Computed values

According to r2SCAN+rVV10, Mn$_5$(NH$_3$)$_2$Se$_5$ (space group Imm2) has a net magnetic moment μ of 0.00 μB per atom.
At the DD-r2SCANH with spin-orbit coupling level, Cs2AlH3 (space group P63mc) shows a calculated band-gap energy of 2.93 eV.